Computed values

formula; space group; system; theory; result
BN; F4̄3m; B-site N at a perfect (undissociated) screw dislocation, Burgers vector 1/2⟨110⟩, line along ⟨110⟩, lowest-energy core found, one defect per 10.2 Å of dislocation line; r2SCAN; "shortest interatomic distance from N in the bulk crystal (charge state 0) 1.44 Å; Löwdin charge of N in the bulk, charge state 0 0.05 e; ΔV_rel (bulk, q = 0) 2.0 Å3"
Ge; Fd3̄m; N on an interstitial site at the Shockley partial with a 90° angle between Burgers vector and dislocation line, Burgers vector 1/6⟨112⟩, line along ⟨110⟩, glide plane (111), core structure: glide set, with the double-period reconstruction, one defect per 16.1 Å of line; r2SCAN; "shortest bond length of N at the dislocation core in the -1 charge state 1.89 Å; q_Löwdin(N) at the dislocation core, defect charge q = -1 -0.79 e; distance of the lowest-energy site from the dislocation core centre, charge state -1 1.2 Å; Voronoi excess volume, before segregation, of its most favourable core site at charge -1 2.2 %"